First-principles data

We ran r²SCAN+rVV10 on AlN (wurtzite), Zn content 16.7% and Si content 16.7% of cation sites ((0001) film, in-plane biaxial strain -3%, a single quasi-random Al32Zn8Si8N48 configuration, best (lowest) unconstrained path found for reversing P in 48 f.u.) (remark: not checked against measurements) and found that its ferroelectric switching barrier is 99.2 meV per formula unit.